Calculations on an O atom (bonded to 1 In and 2 Ga; 3.85 Å from the defect) at an O vacancy (charge +2; the missing O was bonded to 2 In and 1 Ga; nearest metals In at 2.1 Å, Ga at 2.2 Å, In at 2.5 Å, In at 2.9 Å and In at 3.1 Å) in amorphous In-Ga mixed oxide with a molar In-to-Ga ratio of 1:2 with LAK on r2SCAN geometries (remark: such values missed their lab check; a learned potential made the glass; includes a lasting rearrangement of the glass) yield an oxygen-17 quadrupolar coupling C_Q of 3.75 MHz.
Calculations on an O atom (neighbours Zn at 1.97 Å (which has 4 O), In at 2.10 Å (5 O), Zn at 2.10 Å (4 O), In at 2.33 Å (6 O); 1.61 Å from the defect) at an O vacancy (charge +2; the missing O was bonded to 1 In and 2 Zn; nearest metals Zn at 2.0 Å, Zn at 2.1 Å, In at 2.3 Å, Zn at 3.2 Å and In at 3.6 Å) in amorphous In-Zn mixed oxide with a molar In-to-Zn ratio of 5:1 with LAK on r2SCAN geometries (remark: such values missed their lab check; a learned potential made the glass; the sign means little, as η is near 1) yield an oxygen-17 quadrupolar coupling C_Q of 2.44 MHz and an EFG asymmetry parameter η of 0.83.